Computed values

Within r²SCAN, the Co_{Ni} defect in RhNiSi2 (space group P4mm, tetragonal) (substituted fraction x = 1/8) is found to have a substitution energy E_sub of 0.56 eV.
The (100) surface of TiPd2Au4 (space group C2/m) (9.0 Å film) was studied in PBEsol, where its surface energy σ equals 1.65 J/m2.
Zr4Cu4Si3GeAs4 (space group I-42m, tetragonal) was studied in r²SCAN, where its formation energy from the elements equals -0.68 eV atom⁻¹.
Hf2ZrTiIr8Zn4 (space group Imm2, orthorhombic) was studied in MACE-MPA-0 (machine-learned potential), where its formation energy from the elements equals -0.64 eV atom⁻¹.
Zr4Ru3Rh (space group Amm2) was studied in PBEsol, where its formation energy from the elements equals -0.57 eV atom⁻¹.
Within LDA, the neutral B_{i} defect in Mn (elemental manganese) (space group Cmcm, orthorhombic) (24-atom host supercell, chemical potentials taken from the elemental phases) (remark: doubtful: it includes the strain energy of another functional's geometry) is found to have a formation enthalpy of 0.25 eV.
A (001) film of MgTaGe (about 14 Å thick (on the ordered crystal's own axes), with Al for the outermost Mg) was studied in HSE06, where its theoretical VBM–CBM gap equals 0.00 eV.
The (10-11) surface of Pd6AuIn8 (space group R-3) (12.5 Å film) was studied in r2SCAN+SOC (remark: doubtful: it includes the strain energy of another functional's geometry), where its surface energy σ equals 1.08 J/m2.
Within HSE03, NbW2MoTe8 (space group P3m1, trigonal) is found to have an average DOS within approximately ±0.4 eV of the Fermi level of 0.264 states/eV per atom.
Within PBEsol, the (110) surface of Pt2Ni3Al5 (space group P4/mmm, tetragonal) (6.3-Å-thick slab) is found to have a workfunction of 4.83 eV.
Cu5Sb (space group C2/m, monoclinic) was studied in BEEF-vdW, where its average DOS within approximately ±0.4 eV of the Fermi level equals 0.269 states/eV per atom.
Within AM05, the Ni_{Zn} defect in RhZnSn (space group F-43m, cubic) (substituted fraction x = 1/8) is found to have an average DOS within approximately ±0.4 eV of the Fermi level of 0.534 states/eV per atom.
Within TASK, Ba2PbZr3O9 (space group C2, monoclinic) is found to have a theoretical VBM–CBM gap of 4.63 eV.
B4P3As (space group P3m1) was studied in r²SCAN, where its theoretical max. energy gap near E_F equals 1.178 eV and its theoretical energy gap between occupied and unoccupied states equals 1.178 eV.
HfTiNb2Co2Si4 (space group Cm, monoclinic) was studied in r2SCAN+rVV10, where its average volume per atom equals 14.2 Å³/atom.
The neutral V_{Au} defect in Sr2Au3Ga6 (space group P31m, trigonal) (33-atom host supercell, chemical potentials taken from the elemental phases) was studied in LDA (remark: doubtful: it includes the strain energy of another functional's geometry), where its formation enthalpy equals 1.51 eV.